Ba6SbAsCl2Br4 (I4/mmm); HSE; mixing energy relative to Ba3AsClBr2 and Ba3SbClBr2 in the P4/mmm structure: -1.986 meV/atom